Task: estimate the PBE0 result for C on Al's site next to C on Al's site in alpha-Al2O3 in R-3c (remark: C_Al–C_Al(-4) may not be converged; the host may rearrange around C_Al(-3)).
Answer: pair binding energy ((C_{Al}–C_{Al})⁻⁴ formed from C_{Al}⁻³ + C_{Al}⁻¹, isolated defects minus complex) 4.71 eV

Task: estimate the PBE0 result for Ge_{Zr}-Ca_{Zr} in monoclinic ZrO₂ in P2₁/c, #14 (remark: the host may rearrange around Ca_Zr–Ge_Zr(0); the host may rearrange around Ca_Zr(0)).
Answer: pair binding energy ((Ca_{Zr}–Ge_{Zr})⁰ formed from Ca_{Zr}⁰ + Ge_{Zr}⁰, isolated defects minus complex) 0.93 eV

Task: estimate the DFT (r2SCAN) result for Hᵢ-Ta_{Hf} in monoclinic ZrHfO₄ in Pc, #7 (chemically ordered alloy).
Answer: pair binding energy ((Ta_{Hf}–Hᵢ)⁺² formed from Ta_{Hf}⁺¹ + Hᵢ⁺¹, isolated defects minus complex) -0.13 eV, pair binding energy ((Ta_{Hf}–Hᵢ)⁰ formed from Ta_{Hf}⁺¹ + Hᵢ⁻¹, isolated defects minus complex) 0.33 eV, pair binding energy ((Ta_{Hf}–Hᵢ)⁻¹ formed from Ta_{Hf}⁰ + Hᵢ⁻¹, isolated defects minus complex) 0.26 eV and pair binding energy ((Ta_{Hf}–Hᵢ)⁻² formed from Ta_{Hf}⁻¹ + Hᵢ⁻¹, isolated defects minus complex) 0.39 eV

Task: estimate the hybrid DFT (HSE06) result for Se_{Si}-Sb_{Si} in c-Si.
Answer: pair binding energy (p-type limit, E_F = E_v, isolated defects minus complex) -0.79 eV, pair binding energy (E_F = E_v + E_g/2, isolated defects minus complex) 0.30 eV, pair binding energy (n-type limit, E_F = E_c, isolated defects minus complex) 0.75 eV and pair binding energy (neutral pair from neutral constituents, isolated defects minus complex) 0.75 eV

Task: estimate the hybrid DFT (HSE06) result for Mg_{Si}-Al_{Si} in α-quartz SiO₂ in P3₂21, #154 (remark: the host may rearrange around Al_Si–Mg_Si(0); the host may rearrange around Mg_Si(0)).
Answer: pair binding energy (neutral pair from neutral constituents, isolated defects minus complex) 1.98 eV

Q: What does hybrid DFT (HSE06) give for Sc on Hf's site next to interstitial F in monoclinic HfO2 in P21/c (remark: Sc_Hf–F_i(0) can rearrange into a lower defect; the host may rearrange around Sc_Hf–F_i(0); Sc_Hf–F_i can rearrange into a lower defect; the host may rearrange around F_i(0); F_i can rearrange into a lower defect)?
A: The pair binding energy ((Sc_{Hf}–Fᵢ)⁰ formed from Sc_{Hf}⁰ + Fᵢ⁰, isolated defects minus complex) is 0.92 eV.

Task: estimate the PBE0 result for N_{O}-Al_{Ge} in α-quartz GeO₂.
Answer: pair binding energy ((Al_{Ge}–N_{O})⁺¹ formed from Al_{Ge}⁰ + N_{O}⁺¹, isolated defects minus complex) 1.98 eV, pair binding energy ((Al_{Ge}–N_{O})⁰ formed from Al_{Ge}⁰ + N_{O}⁰, isolated defects minus complex) 1.17 eV, pair binding energy ((Al_{Ge}–N_{O})⁻¹ formed from Al_{Ge}⁻¹ + N_{O}⁰, isolated defects minus complex) -0.34 eV and pair binding energy ((Al_{Ge}–N_{O})⁻² formed from Al_{Ge}⁻¹ + N_{O}⁻¹, isolated defects minus complex) -1.23 eV

Q: What does DFT (r2SCAN) give for C on Si's site next to P on Si's site in β-Si3N4 in P63/m?
A: The pair binding energy ((C_{Si}–P_{Si})⁺¹ formed from C_{Si}⁰ + P_{Si}⁺¹, isolated defects minus complex) is 0.43 eV, the pair binding energy ((C_{Si}–P_{Si})⁰ formed from C_{Si}⁻¹ + P_{Si}⁺¹, isolated defects minus complex) is 1.58 eV, the pair binding energy ((C_{Si}–P_{Si})⁻¹ formed from C_{Si}⁰ + P_{Si}⁻¹, isolated defects minus complex) is 1.46 eV and the pair binding energy ((C_{Si}–P_{Si})⁻³ formed from C_{Si}⁻² + P_{Si}⁻¹, isolated defects minus complex) is 0.88 eV.